DFT results

ordered W$_{0.75}$Mo$_{0.25}$S$_{1.25}$Se$_{0.75}$ (space group P3m1, no. 156), +1.6% [11$\bar{2}$0] uniaxial strain, lateral dimensions fixed | B3LYP | computed smallest direct gap: 1.787 eV
CaH$_4$O$_2$Br$_2$ (space group C2/m, no. 12) | GW (G0W0 from r2SCAN) | computed smallest direct gap: 7.954 eV
ordered CdS$_{0.5}$Se$_{0.5}$ (space group I4$_1$/amd, no. 141) | HISS | computed smallest direct gap: 1.950 eV
GaAlB2As4 (space group Amm2) | OFR2 | computed smallest direct gap: 0.764 eV
Sr$_2$Ge (space group Fm$\bar{3}$m, no. 225), under uniaxial strain of -1% in the [111] direction | MN12-SX | computed smallest direct gap: 0.839 eV
SrPdTe (space group F$\bar{4}$3m, no. 216) | HSE06 | computed smallest direct gap: 0.956 eV
ordered Hg$_{0.25}$Zn$_{0.75}$S (space group P$\bar{4}$3m, no. 215) | HSE06 | computed smallest direct gap: 2.349 eV
PbB$_2$ZrS$_3$O$_3$ (space group P1, no. 1) | LDA | computed smallest direct gap: 2.298 eV
Sn$_3$MgO$_4$ (space group Amm2, no. 38), shear strain of +4.5% between the [010] and [100] directions | LDA (VWN) | computed smallest direct gap: 2.057 eV
Cu2TlAlSe4 (space group I-42m) | HSE06 | computed smallest direct gap: 0.546 eV | direction-averaged hole mass m$_h$ (harmonic mean): 0.237 m0
ordered WS$_{1.25}$Se$_{0.75}$ (space group Pm, no. 6) | r2SCAN0 (remark: doubtful) | computed smallest direct gap: 0.976 eV
HfZrO4 (space group Pc), +1% biaxial strain in the (001) plane | DSH+SOC | computed smallest direct gap: 6.839 eV
Li$_3$Tl$_2$Br$_5$ (space group C2/m, no. 12), biaxial ε$_∥$ = -0.5%, (001) plane | DD-r2SCANH+SOC | computed smallest direct gap: 5.000 eV
Fr$_2$GeCl$_4$ (space group I4/mmm, no. 139) | rMS-RPBEl | computed smallest direct gap: 2.012 eV
orthorhombic YInO$_3$, (010) biaxial strain, ε$_∥$ = +1.6%, ε$_⊥$ = 0 | MS1 | computed smallest direct gap: 2.978 eV
TeO$_3$ (space group R$\bar{3}$c, no. 167) | evGW0@PBEsol | computed smallest direct gap: 3.349 eV
In$_3$Ga$_4$P$_4$As$_3$ (space group R3m, no. 160) | r²SCAN | computed smallest direct gap: 0.527 eV
SnTiS$_2$Se$_2$ (space group P3m1, no. 156), at a pressure of 2 GPa | HSE06 | computed smallest direct gap: 0.851 eV
Ag$_2$CO$_3$ (space group P2$_1$/m, no. 11) | HSE06 | computed smallest direct gap: 2.804 eV
RbO$_2$Cl (space group Cmcm, no. 63), shear strain of +3.6% between the [001] and [100] directions | PBE0 | computed smallest direct gap: 5.529 eV
BaAu$_2$TiTe$_4$ (space group I222, no. 23) | PBEsol | computed smallest direct gap: 0.331 eV
AlB4N3P2 (space group R3m) | r²SCAN | computed smallest direct gap: 1.505 eV
Ag$_3$GaP$_2$O$_8$ (space group C2/m, no. 12), cell parameters taken from Na$_3$GaP$_2$O$_8$ | MGGAC | computed smallest direct gap: 2.588 eV
InAl3N4 (space group P3m1) | HSE06 | computed smallest direct gap: 2.586 eV